[r²SCAN+rVV10] monoclinic BaSn3S4 (barium tin sulfide) (Pm), (11-1) surface: surface energy = 0.4 J/m²
[hybrid DFT (HSE06)] GdAlNb2O6 (C2): calculated band gap = 2.4 eV
[DFT (r2SCAN)] ZnAs2 (I4122), (411) surface: surface energy = 0.5 J/m²
[r²SCAN+rVV10] RhAsSe (Pbca): volume per atom = 18 Å^3/atom
[hybrid DFT (HSE06)] rhombohedral CaHf(BO3)2 (R-3): calculated direct band gap = 6.99 eV, calculated SOC-corrected band gap = 6.97 eV
[DFT (r2SCAN)] monoclinic ZnGaGeN3 (Cc), temperature: 300: κL along c at room temperature (r2SCAN-BTE) = 74.88 W/(m K)
[r²SCAN+rVV10] orthorhombic CsInO2 (cesium indium oxide) (Pbca): D_calc = 5.63 g/cc, energy relative to competing phases = 16 meV per atom, cohesion energy = 4.01 eV atom⁻¹
[r²SCAN+rVV10] Bi2Hg4TaF12 (P1): modulus of rigidity = 7 GPa, modulus of elasticity = 19 GPa
[r²SCAN+DMFT at 600 K with no U on the anions, paramagnetic, at long wavelengths] monoclinic Mg3VO4 (magnesium vanadium oxide) (P2/c): long-wavelength refractive index from DMFT = 1.82
[DFT (r2SCAN)] rhombohedral Zn2Ga4O7F(0001) surface (R3m): surface energy = 0.0 J/m²
[Boltzmann equation in PET-MAD, on a structure that the potential relaxed and DFT didn't] rhombohedral AuGaO2 (gold gallium oxide) (R-3m), temperature: 300, grain: 50: average lattice thermal conductivity at room temperature from the Boltzmann transport equation with a machine-learned potential = 22.99 W/(m K), largest principal value of the lattice thermal conductivity tensor at room temperature (machine learning interatomic potential, phonon BTE) = 30.65 W/(m K), lattice thermal conductivity along the least conductive direction at room temperature (BTE, machine-learned potential) = 19.16 W/(m K), ratio of maximum to minimum directional lattice thermal conductivity at room temperature from the Boltzmann transport equation with a machine learning interatomic potential = 1.60, isotopically pure mean κL at room temperature (MLIP, BTE) = 23.10 W/(m K), mean relative phonon linewidth at room temperature (BTE, machine-learning potential) = 1.55 %
[hybrid DFT (HSE06)] orthorhombic TlPbZrTaO6 (Pmn2_1): formation energy from the elements = -2.4 eV atom⁻¹
[hybrid DFT (HSE06)] Hg2CdS3 (C2): calculated direct band gap = 2.45 eV, D_calc = 6.58 g/cc, energy relative to competing phases = 35 meV per atom
[r²SCAN+U with independent particles and HSE06's gap] triclinic VWO4 (vanadium tungsten oxide) (P-1), gap: HSE06, wavelength: 589, thickness: 500: spread of the absorption onset energy E_onset between polarisations = 0.15 eV, α(589 nm) = 8.25 per μm, photovoltaic efficiency limit for an absorber thickness of 500 nm = 29.7 %, high-frequency dielectric constant ε∞ in the independent-particle approximation = 6.77
[r²SCAN+U] hexagonal CdZnMo3O8 (cadmium zinc molybdenum oxide) (P6_3mc), (0001) surface (remark: may be polar): surface energy = 1.0 J/m²
[hybrid DFT (HSE06)] cubic sodium auride (Fm-3m): net spin moment = 0.0 Bohr magnetons per atom